Calculated properties

indium phosphide InP, complex formed by In-site Mg and P-site O (MgIn–OP), charge 0, atom: O with 1 Mg at 2.09 Å and 3 In at 2.33 Å, part of the defect
functional: HSE06 ΔSCF on r2SCAN geometries
remark: such values missed their lab check; one k-point can split like atoms by about 0.3 eV
ΔEB(O 1s) relative to O_P (q = +1): -0.20 eV